DFT results

formula & space group & theory & remark & ω_max(Γ) [cm-1] \\
\hline
ordered Si0.5Sn0.5 & F-43m & DFT (PBEsol) & without LO-TO splitting & 343 \\
ZnSnO3 & R3c & DFT (PBE) & without LO-TO splitting & 641 \\
YSc4N5 & Immm & PET-MAD-S 1.6 (machine-learned potential) & without LO-TO splitting & 643 \\
SnGe4Si7 & Cm & DFT (PBE) & without LO-TO splitting & 469 \\